{"formula": "amorphous Si₁₃.₈Al₁₃La₁₀.₄O₆₂.₈", "xc": "r²SCAN+rVV10", "remark": "a learned potential made the glass; this method failed its lab check; its conductivities tend to be low", "diffuson thermal conductivity (Allen-Feldman) at 300 K [W m-1 K-1]": 0.756, "thermal diffusivity α at 300 K [mm²/s]": 0.366}
{"formula": "amorphous Zn₂₅.₁Sn₁₃.₄Mg₄.₈O₅₆.₇", "xc": "r²SCAN+rVV10", "remark": "a learned potential made the glass; this method failed its lab check; its conductivities tend to be low", "diffuson thermal conductivity (Allen-Feldman) at 300 K [W m-1 K-1]": 0.817, "thermal diffusivity α at 300 K [mm²/s]": 0.307}
{"formula": "amorphous B₀.₆₆₃N₀.₃₃₇:H (11 at.% H, ρ = 1.821 g/cm³)", "xc": "r²SCAN+rVV10", "remark": "a learned potential made the glass; this method failed its lab check; its conductivities tend to be low", "diffuson thermal conductivity (Allen-Feldman) at 300 K [W m-1 K-1]": 1.10, "thermal diffusivity α at 300 K [mm²/s]": 0.603}
{"formula": "amorphous Zr53Ba47 oxynitride with 30% N", "xc": "r²SCAN+rVV10", "remark": "a learned potential made the glass; this method failed its lab check; its conductivities tend to be low", "diffuson thermal conductivity (Allen-Feldman) at 300 K [W m-1 K-1]": 0.590, "thermal diffusivity α at 300 K [mm²/s]": 0.310}